First-principles data

Task: estimate the r2SCAN with HSE06 band edges result for the Ru_Ga defect in CuAu-I GaAlAs₂ (ordered alloy) (remark: such peaks were too low in GaN).
Answer: peak photon energy emitted if electron capture by the +1 charge state is radiative 0.81 eV

Q: What does scalar-relativistic r2SCAN give for a two-atom system of uncharged P and Sc in free space (lowest-energy electronic state found)?
A: The energy of the second-lowest electron configuration found relative to the lowest at r = 0.8 Å is 0.26 eV, the energy of the second-lowest electron configuration found relative to the lowest at r = 0.9 Å is 0.64 eV, the energy of the second-lowest electron configuration found relative to the lowest at r = 1 Å is 0.54 eV, the energy of the second-lowest electron configuration found relative to the lowest at r = 1.1 Å is 0.78 eV, the energy of the second-lowest electron configuration found relative to the lowest at r = 1.2 Å is 0.26 eV and the energy of the second-lowest electron configuration found relative to the lowest at r = 1.3 Å is 0.02 eV.

Task: estimate the r2SCAN on r2SCAN+rVV10 geometries result for a Si atom (in Cl4HOSi2; bonded to O, Cl and Si, and to O of the surface) of the adsorbed product of the step O-Si(SiCl3)Cl2* + H2O → O-Si(SiCl3)Cl(OH)* + HCl (earlier: Si2Cl6 binds at O-H and loses Cl as HCl; SiCl3 = trichlorosilyl) on amorphous InGaZnO₄ with a surface OH density of 6.9 nm⁻² (0.86 nm⁻² coverage) (remark: one small patch, and a learned potential made the glass; the surface is metastable, as it has a lower form; the product may have lower forms).
Answer: net Bader charge of the silicon atom in the ground state 2.57 e, Q_Bader of Si (final state, incl. core-hole charge) 1.92 e and increase in the adsorbate's Bader electron population with the core hole (an overestimate of the charge transfer) 0.28

Task: estimate the r2SCAN+rVV10 result for the reaction Ge2H6(g) + H* → GeH3* + GeH4(g) (exchange with a surface group; the molecule's Ge atom gives one of its own H atoms to the leaving group, and takes the surface's) at a surface Si atom on Si(111) surface with H termination (1.15 nm² simulation cell) (remark: not checked against measurements).
Answer: adsorption energy prior to reaction, negative for binding -0.20 eV, reaction energy after desorption of the gaseous product, relative to the separated reactants -0.17 eV, reaction energy ΔE, separated reactants → adsorbed products (before desorption) -0.32 eV and ΔE_des of the gaseous product 0.15 eV

Q: What does PBE0-D3(BJ)//ωB97X-D3(BJ) give for the gas-phase dissociation SiHMe3 → SiMe3 + H (remark: not checked against measurements)?
A: The BDE at 0 K is 3.79 eV.

Task: estimate the optB88-vdW//rev-vdW-DF2 result for the surface reaction CH₃CH(CH₃)CH₃_ads → CH₃C(CH₃)CH₃_ads + H_ads on TiN(100), N/Ti termination (remark: not checked against measurements).
Answer: ΔE of reaction with adsorbates at infinite separation 0.97 eV

Q: What does r2SCAN+rVV10 give for a shorted capacitor of polar (Pca21) Hf0.5Zr0.5O2 (111) between Rh(111) electrodes (6 cation planes thick, ordered alloy, fcc Rh strained to fit the film, abrupt single-domain model, polarization counted from cubic fluorite, polarized from bottom to top, with one O vacancy just under cation plane 6 from the bottom (by its place in the cubic fluorite), on a site that is threefold in the bulk, one per 45 Å², neutral cell, planes counted from the interface that the polarization points away from) (remark: not checked against measurements)?
A: The out-of-plane polar cation–anion displacement in cation layer 1 is 0.11 Å, the out-of-plane polar cation–anion displacement in cation layer 2 is 0.15 Å, the out-of-plane polar cation–anion displacement in cation layer 3 is 0.15 Å, the out-of-plane polar cation–anion displacement in cation layer 4 is 0.15 Å, the out-of-plane polar cation–anion displacement in cation layer 5 is 0.14 Å and the out-of-plane polar cation–anion displacement in cation layer 6 is 0.44 Å.

Q: What does rev-vdW-DF2 give for bismuth adatom on free-standing single-layer 1T-PtSe₂?
A: The most stable charge state for E_F at midgap is 0.00 e.

Task: estimate the PBEsol on HSE06 geometries result for a nearest-neighbor Oᵢ–Hᵢ pair in beta-silicon nitride (charge 0, spin 1/2, about C1 symmetry, nucleus: N with 3 Si at 1.75 to 1.77 Å, 2.16 Å from the atom with the most spin) (remark: this charge is never the stable one).
Answer: a_iso(¹⁴N) 13.5 MHz, axial part b of the ¹⁴N hyperfine interaction (A∥ = a_iso + 2b) 17.2 MHz, quadrupolar coupling constant C_Q for nitrogen-14 -0.42 MHz and N↑ − N↓ in the atom's Voronoi cell 0.320 electrons

Q: What does LDA on r2SCAN+rVV10 geometries give for a slab model of the orthorhombic Pca21 HfO₂ (001) surface (free-standing, 4 cation layers) (polar along c, added OH⁻/H⁺ ion pairs at 1 per 26 Å² cell, anion on the positive face and cation on the negative) (remark: not checked against measurements; sensitive to the arrangement of H)?
A: The ΔE_vac (P+ surface minus P− surface) is 0.02 eV.

Q: What does B2GP-PLYP-D3(BJ)//ωB97X-D3(BJ) give for gaseous TiCl(NH2)2 (name: diamidochlorotitanium) (remark: not checked against measurements; spin-contaminated; an electronic state is unsure)?
A: The electron affinity at the fixed neutral geometry is -0.01 eV.

Q: What does r2SCAN + T-matrix and Boltzmann transport give for Nb on Si's site in 3C-SiC in F-43m (charge +1, no free-carrier scattering, 1e20 defects/cm³, 300 K, relaxation-time approximation) (remark: this method missed its lab check on dopants that give free carriers; the defect's scattering is probably a little low; may not be converged in the phonon mesh)?
A: The frequency below which phonons contribute 50% of κ_L is 2.1 THz and the MFP below which phonons contribute 50% of the lattice thermal conductivity is 2300 nm.

Q: What does DFT (r2SCAN) give for a nearest-neighbor V_Si–V_O pair in α-quartz silica (total magnetic moment 0 μB for q = +2 and 1 μB for q = +1, metastable configuration at q = +1) (remark: one charge is never the lowest (negative U); an unsure charge correction; such energies were too low in their lab check)?
A: The vertical photoluminescence energy for electron capture at charge +2 is 1.47 eV, the vertical absorption energy for exciting an electron from the defect at charge +1 to the conduction band is 5.85 eV, the E_em for hole capture at q = +1 (vertical, if radiative) is 0.75 eV and the vertical photoionization energy for hole emission from charge state +2 is 5.14 eV.

Q: What does B3LYP-D4/C-PCM with no outer waters give for [Ce(C₂H₄NO₂)(H₂O)₇]²⁺ in aqueous solution (tricapped trigonal prismatic, doublet, ligand bound by 2 carboxyl O; ligand, in any protonation state: glycinate)?
A: The minimum Ce–O_carboxyl bond distance is 2.532 Å, the maximum bond length d(Ce–O) to the ligand's carboxyl oxygen is 2.613 Å, the r_min(Ce–O_water) is 2.590 Å and the max. cerium–water bond length r(Ce–O_w) is 2.628 Å.

Task: estimate the RPBE//rev-vdW-DF2 result for the bond scission of adsorbed CH₃OH that gives CH₃O* and H* on molybdenum (110).
Answer: activation energy from the adsorbed reactant 0.41 eV and E_TS relative to the gas-phase reactant 0.13 eV

Task: estimate the DFT-LDA result for monoclinic (P21/c) Hf0.5Zr0.5O2 with Si on 9.38% of the cation sites (stress-free, one quasi-random Zr15Hf14Si3O64 cell) (remark: not checked against measurements; the monoclinic phase is strongly distorted).
Answer: mean high-frequency relative permittivity 5.00

Q: What does PBE0-D3(BJ)//ωB97X-D3(BJ) give for gaseous SiMeEt (name: ethyl(methyl)silicon) (remark: not checked against measurements)?
A: The VIE is 7.91 eV, the adiabatic ionization energy is 7.45 eV, the electron affinity at the fixed neutral geometry is 0.47 eV and the vertical photodetachment energy of the anion is 0.66 eV.

Q: What does ωB97M-V//ωB97X-D3(BJ) give for the gas-phase dissociative ionization e⁻ + Ir(C5Me5)(cod) → Ir(C5Me5) + cod⁺ + 2 e⁻ (cod: 1,5-cyclooctadiene) (remark: not checked against measurements; a ground state's spin is unsure)?
A: The thermochemical threshold E_th(0 K) is 13.74 eV.

Q: What does PBEsol on rescaled r2SCAN geometries give for a free-standing 1.51 nm thick (0001) film of Os in P63/mmc (7 atomic layers) (remark: this method missed its lab check on elements' work functions)?
A: The work function Φ is 5.45 eV.

Task: estimate the DFT (r2SCAN) result for Mo at the (213̄1) twin boundary in hcp Ru (solute coverage of one atom per 0.93 nm²) (remark: not checked against measurements; the host has moments that may be an artifact).
Answer: surface segregation energy from a substitutional site in bulk Ru, solute left at its as-cleaved site (negative if bound) -0.11 eV

Q: What does DFT (r2SCAN) give for the Σ7 (321)[-111] symmetric tilt grain boundary in bcc Nb?
A: The smallest distance between two Nb atoms is 2.60 Å.

Task: estimate the harmonic transition-state theory on RPBE//rev-vdW-DF2 result for the reaction RhH(CO)₂* + H* → Rh(CO)₂* + H₂* on the Al/Rh-terminated RhAl(110) surface.
Answer: log₁₀(k_1/s⁻¹), forward step, per site with θ = 1 for each adsorbed reactant, T = 200 °C -5.0, log₁₀(k_1/s⁻¹), forward step, per site with θ = 1 for each adsorbed reactant, T = 300 °C -1.4, log₁₀(k_1/s⁻¹), forward step, per site with θ = 1 for each adsorbed reactant, T = 400 °C 1.0 and common logarithm of the rate constant of the back reaction in s⁻¹ per site, at 300 °C and unit coverages 0.0

Q: What does rev-vdW-DF2 give for F(ads) on the Si-terminated (011) face of IrSi (axes b < a < c, the most weakly bound atom of an adsorbed layer of 10.2 F atoms/nm² (8 per cell), with the others left on the surface, most stable site) (remark: metastable, as a structure with another adatom moved lies lower)?
A: The ν_min(F) (lowest of 3 modes, fixed host) is 101 cm^-1, the F vibrational frequency (second highest of three modes, frozen lattice) is 218 cm^-1 and the highest of the three vibrational frequencies of F (host atoms fixed) is 652 cm^-1.

Q: What does rev-vdW-DF2 give for Au_4 on clean Ge(100)-p(2×2) with buckled dimers (putative global minimum, unreacted with the surface) (remark: the same calculation in r2SCAN+rVV10 missed its lab check; may include a change of the surface itself; rests on an intact structure that is metastable against reacting with the surface; the flat form isn't level)?
A: The average adatom–adatom binding energy per atom of the cluster, isolated-adatom reference (positive = attractive) is 0.25 eV.